{"compound": "face-centered cubic Cu", "system": "substitutional Ni impurity, 1 of 27 replaced", "method": "SevenNet-0 (machine-learned potential)", "substitution energy [eV]": 0.1}
{"compound": "W₃Se₅S", "system": "Sb-on-Se substitution (site 2 of 3) in a sheet, 1 of 20 replaced", "method": "GGA-PBEsol", "remark": "doubtful", "substitution energy [eV]": 2.2}
{"compound": "SiSn", "space_group": "P3m1", "system": "Ga substituting for Si (next to 1 Si and 3 Sn), 1 in 12", "method": "rSCAN", "remark": "doubtful: it includes the strain energy of another functional's geometry", "substitution energy [eV]": -0.3}
{"compound": "Ba5Si3", "space_group": "P4/ncc", "system": "Sr substituting for Ba (13-fold site), 1 in 20", "method": "SevenNet-0 (machine-learned potential)", "substitution energy [eV]": 0.0}
{"compound": "MgGePb₂N₄", "space_group": "I4̄", "system": "Li-on-Ge substitution, 1 of 4 replaced", "method": "GGA-PBEsol", "substitution energy [eV]": 1.0}
{"compound": "Zn₂VAsO₇", "space_group": "Cm", "system": "Br-on-O substitution (site 3 of 5), 1 of 21 replaced", "method": "GGA-PBE", "remark": "doubtful: it includes the strain energy of another functional's geometry", "substitution energy [eV]": 2.9}
{"compound": "AlNbO4", "space_group": "Cmmm", "system": "N substituting for O (next to 1 Al and 2 Nb), 1 in 16", "method": "DFT-LDA", "substitution energy [eV]": 5.0}
{"compound": "NbSiC₂", "space_group": "R3m", "system": "P-on-C substitution (next to 3 Nb and 1 Si), 1 of 14 replaced", "method": "optB88-vdW", "remark": "doubtful: it includes the strain energy of another functional's geometry", "substitution energy [eV]": 0.5}
{"compound": "Al₄PAs₂Sb", "space_group": "Pmm2", "system": "Se-on-P substitution, 1 of 4 replaced", "method": "MACE-MPA-0 (machine-learned potential)", "substitution energy [eV]": 0.0}
{"compound": "Ge₃Si₃N₈", "space_group": "Pm", "system": "Sn-on-Si substitution (site 2 of 3), 1 of 6 replaced", "method": "GGA-PBEsol", "substitution energy [eV]": 3.9}
{"compound": "GeSi₅", "space_group": "P3̄m1", "system": "Al-on-Ge substitution, 1 of 8 replaced", "method": "GGA-PBE", "substitution energy [eV]": 0.7}
{"compound": "barium sodium phosphide (BaNaP₆)", "space_group": "Cm", "system": "Ta-on-Na substitution, 1 of 4 replaced", "method": "DFT-LDA", "remark": "doubtful: it includes the strain energy of another functional's geometry", "substitution energy [eV]": 1.7}
{"compound": "C11b HfPd₂", "system": "Au-on-Pd substitution, 1 of 18 replaced", "method": "GGA-PBE", "substitution energy [eV]": 0.0}
{"compound": "gallium aluminum oxide (Ga₃AlO₆)", "space_group": "R3", "system": "Zn-on-Ga substitution (site 1 of 3), 1 of 12 replaced", "method": "r²SCAN", "substitution energy [eV]": 3.2}
{"compound": "InAl3As4", "space_group": "P-43m", "system": "Pb substituting for Al, 1 in 12", "method": "GGA-PBE", "substitution energy [eV]": 1.8}
{"compound": "willemite-II Si₃N₄", "system": "C-on-N substitution, 1 of 16 replaced", "method": "GGA-PBEsol", "substitution energy [eV]": 3.4}
{"compound": "GeSi₅N₈", "space_group": "I4̄", "system": "Ga-on-Si substitution (site 1 of 2), 1 of 10 replaced", "method": "LAK", "remark": "doubtful: it includes the strain energy of another functional's geometry", "substitution energy [eV]": 3.1}
{"compound": "magnesium zinc oxide (MgZnO₂)", "space_group": "P3m1", "system": "Ga-on-Zn substitution (site 1 of 2), 1 of 8 replaced", "method": "MACE-MPA-0 (machine-learned potential)", "substitution energy [eV]": -0.2}
{"compound": "PtAl₂ intermetallic", "space_group": "I4/mmm", "system": "Cu-on-Pt substitution, biaxial ε_∥ = +1% on (001), doping level 1/8", "method": "PET-OMat-S (machine-learned potential)", "substitution energy [eV]": 2.2}
{"compound": "lithium palladium gallium chloride (LiPdGaCl₆)", "space_group": "P3̄1c", "system": "Si-on-Ga substitution, 1 of 4 replaced", "method": "MACE-MPA-0 (machine-learned potential)", "substitution energy [eV]": 0.1}
{"compound": "copper aluminum chromium sulfide (CuAlCr₄S₈)", "space_group": "I4̄m2", "system": "Mn-on-Cr substitution, 1 of 8 replaced", "method": "r²SCAN+rVV10", "remark": "doubtful: it includes the strain energy of another functional's geometry", "substitution energy [eV]": 1.0}
{"compound": "Ta₂Ga₃ intermetallic", "space_group": "P4/m", "system": "In-on-Ga substitution (next to 4 Ga and 8 Ta), 1 of 18 replaced", "method": "GGA-PBE", "substitution energy [eV]": 0.7}
{"compound": "GaAlAsSb", "space_group": "P3m1", "system": "Se substituting for Sb, under -2% of biaxial strain in the (0001) plane (on the ordered crystal's own axes), 1 in 9", "method": "DFT-LDA", "remark": "doubtful", "substitution energy [eV]": -0.5}
{"compound": "WGeSi", "space_group": "Cm", "system": "Bi substituting for Si (next to 5 Ge and 5 W), 1 in 12", "method": "PET-OMat-S (machine-learned potential)", "substitution energy [eV]": 3.4}
{"compound": "Ge3Si7", "space_group": "Cm", "system": "Al substituting for Ge (site 1 of 3), 1 in 9", "method": "SevenNet-l3i5 (machine-learned potential)", "substitution energy [eV]": 0.3}
{"compound": "Zn₇S₄Se₂Te", "space_group": "R3m", "system": "In-on-Zn substitution (site 5 of 7), 1 of 21 replaced", "method": "GGA-PBEsol", "substitution energy [eV]": 1.7}
{"compound": "Hf₂SeTe₃", "space_group": "P3m1", "system": "P-on-Se substitution, 1 of 4 replaced", "method": "PBE+D3(BJ)", "substitution energy [eV]": 1.2}
{"compound": "Nb3B2", "space_group": "P4/mbm", "system": "P substituting for B, 1 in 12", "method": "DFT-LDA", "substitution energy [eV]": -0.6}
{"compound": "TaSnS2Se2", "space_group": "Pm", "system": "Sb substituting for Se (next to 2 Sn and 1 Ta), 1 in 8", "method": "r²SCAN+D3(BJ)", "substitution energy [eV]": 1.5}
{"compound": "Au₃Cu intermetallic", "space_group": "Pm3̄m", "system": "Pt-on-Cu substitution, 1 of 8 replaced", "method": "SevenNet-l3i5 (machine-learned potential)", "substitution energy [eV]": 0.4}
{"compound": "epsilon-Fe2N-type W₂C", "system": "S-on-C substitution (site 1 of 2), 1 of 9 replaced", "method": "GGA-PBEsol", "remark": "doubtful: it includes the strain energy of another functional's geometry", "substitution energy [eV]": 2.5}
{"compound": "hafnium tin sulfide (HfSnS₄)", "space_group": "P3m1", "system": "Cl-on-S substitution (site 3 of 4), 1 of 16 replaced", "method": "MACE-MPA-0 (machine-learned potential)", "remark": "doubtful: it includes the strain energy of another functional's geometry", "substitution energy [eV]": -0.3}